DFT-LDA run on iron monosilicide (space group P6₃/mmc), optimized from the NiAs prototype finished: volume = 11 Å³/atom